DFT results

Crystal; Symmetry; Theory; Result
Rb₂AmO₃; C2/m; DFT (r2SCAN); "n(O 2p) per atom summed over filled states 4.9; DOS-weighted average of E − E_VBM over occupied O 2p states -2.60 eV"
Na₃In₃USe₈; R3̄m; r2SCAN+rVV10; "n(In 5s) per atom summed over filled states 1.0; DOS-weighted average of E − E_VBM over occupied In 5s states -6.36 eV; n(In 5p) per atom summed over filled states 1.6; n(U 6d) per atom summed over filled states 2.3; n(U 5f) per atom summed over filled states 2.9; DOS-weighted average of E − E_VBM over occupied U 5f states -0.56 eV"
Ba₃BiHf₂O₉; P3̄m1; DFT (r2SCAN); "n(Ba 5p) per atom summed over filled states 5.9; DOS-weighted average of E − E_VBM over occupied Ba 5p states -12.28 eV; n(Bi 6s) per atom summed over filled states 1.4; DOS-weighted average of E − E_VBM over occupied Bi 6s states -8.77 eV; n(Bi 6p) per atom summed over filled states 1.2; DOS-weighted average of E − E_VBM over occupied Bi 6p states -5.24 eV"
Tl₂MgPaSe₄; P2/m; r2SCAN+rVV10; "n(Se 4p) per atom summed over filled states 4.6; DOS-weighted average of E − E_VBM over occupied Se 4p states -3.11 eV"
AmVO₄; Fddd; DFT (r2SCAN); "n(Am 6d) per atom summed over filled states 1.1; DOS-weighted average of E − E_VBM over occupied Am 6d states -4.63 eV; n(Am 5f) per atom summed over filled states 6.1; DOS-weighted average of E − E_VBM over occupied Am 5f states -0.60 eV; n(V 3d) per atom summed over filled states 2.9; DOS-weighted average of E − E_VBM over occupied V 3d states -4.97 eV"
NaLi3U2S6; C2/m; DFT (r2SCAN); "n(U 6d) per atom summed over filled states 2.4; n(U 5f) per atom summed over filled states 2.9; DOS-weighted average of E − E_VBM over occupied U 5f states -1.14 eV; n(S 3p) per atom summed over filled states 4.7; DOS-weighted average of E − E_VBM over occupied S 3p states -3.04 eV"
ordered K₀.₅Li₁.₅NpS₃; C2/m; DFT (r2SCAN); "n(K 3p) per atom summed over filled states 6.0; DOS-weighted average of E − E_VBM over occupied K 3p states -13.01 eV; n(Np 6d) per atom summed over filled states 2.4; n(Np 5f) per atom summed over filled states 3.9; DOS-weighted average of E − E_VBM over occupied Np 5f states -0.95 eV; n(S 3p) per atom summed over filled states 4.7"
La₅Ag₂Sb; I4/mcm; DFT (r2SCAN); "n(La 5d) per atom summed over filled states 2.3; mean energy of the filled lanthanum 5d states measured from the Fermi level -1.42 eV; n(La 4f) per atom summed over filled states 0.1; mean energy of the filled lanthanum 4f states measured from the Fermi level -1.27 eV; n(Ag 4d) per atom summed over filled states 9.7; mean energy of the filled silver 4d states measured from the Fermi level -5.18 eV"